DFT (r2SCAN) run on MoWZnO6 [P42nm, tetragonal] finished: shear modulus = 104 GPa, Young's modulus = 268 GPa
Boltzmann equation in r²SCAN run on bixbyite gallia, temperature: 300 finished: mean lattice thermal conductivity in r2SCAN at 300 K = 9.1 W/(m K), lattice thermal conductivity in its worst direction at 300 K by the Boltzmann equation in r2SCAN = 9.11 W/(m K), ratio of the best direction's lattice thermal conductivity to the worst's at 300 K by the Boltzmann equation in r2SCAN = 1.00, mean width of the phonons, as a share of their frequency, at 300 K by the Boltzmann equation in r2SCAN = 2.60 %, share of the lattice thermal conductivity that is tunnelling between modes at 300 K by the Boltzmann equation in r2SCAN = 16.00 %; vs experiment: Ga2O3 (β, C2/m): thermal conductivity = 21 W/(m K)
r²SCAN, of the electrons alone, at long wavelengths run on SnBi2Te4 [R-3m, rhombohedral] finished: birefringence = 0.888, refractive index = 5.531
r²SCAN+rVV10 run on MoCrSe4 [Pm, monoclinic] finished: shear modulus = 28 GPa, Young's modulus = 68 GPa
DFT (r2SCAN) run on Ga2NaAs2 [R-3m, rhombohedral] finished: bulk modulus = 46 GPa
DFT (r2SCAN) run on LaC6 [P6/mmm] finished: net magnetic moment = 0.00 μB/atom
r²SCAN+rVV10 run on ReTeS [F-43m] finished: formation energy = -0.45 eV/atom
DFT (r2SCAN) run on chalcopyrite-type ZGP finished: net magnetic moment = 0.00 μB/atom
r²SCAN+rVV10 run on SbAsO4 [P-1, triclinic] finished: net magnetic moment = 0.00 μB/atom
Meep, on r²SCAN with the gap of HSE06 run on Rh4InY3O12 [R3, rhombohedral] finished: wire-grid extinction ratio at 193 nm = 45.1 dB, wire-grid transmittance at 193 nm = 27 %
DFT (r2SCAN) run on Ga2OF4 (10-1) surface [P21/c, monoclinic] finished: surface energy = 0.59 J/m2
B3LYP run on argutite (germanium oxide) finished: net magnetic moment = 0.00 μB/atom
r²SCANh run on Mo4SiO8 [F-43m, cubic] finished: formation energy = -1.98 eV/atom
HSE06, with r²SCAN's spin-orbit correction run on Mg3TeSe2 [P63/mmc], wavelength: 355, thickness: 2000, diameter: 80, bias: 5, gap: HSE06, bands: semilocal finished: calculated band gap in the photodiode = 1.30 eV
DFT (r2SCAN) run on FeMnSi2 [P21, monoclinic] finished: bulk modulus = 196 GPa
DFT (r2SCAN) run on ZnTiN2 [Pna21] finished: calculated band gap = 2.69 eV